{"compound": "amorphous InGaZnO4 of low density (4.75 g/cm³)", "system": "In atom (neighbours O at 2.08, 2.10, 2.11 and 2.38 Å; nearest metal Ga at 3.04 Å; 1.92 Å from the defect) at an O vacancy (charge +1; the missing O was bonded to 1 In and 1 Ga; nearest metals Ga at 1.9 Å, In at 1.9 Å, In at 3.2 Å, Zn at 3.5 Å and Zn at 3.9 Å)", "method": "HSE06 on r²SCAN geometries", "remark": "a learned potential made the glass; this form is never the stable one in HSE06", "s contribution to the local spin moment in the PAW sphere [electrons]": 0.060, "p spin population ρp inside the atom's PAW sphere [electrons]": 0.068, "on-site d spin population (PAW sphere) [electrons]": 0.008}